| Formula | Case | Method | Remark | Surface segregation energy from a substitutional site in bulk W, solute at its most stable site on either fracture surface (negative if bound) [eV] |
|---|---|---|---|---|
| Mo at the Σ9 (114)[1-10] symmetric tilt grain boundary in bcc W | one solute atom per 0.85 nm² | r2SCAN | not checked against measurements | -0.53 |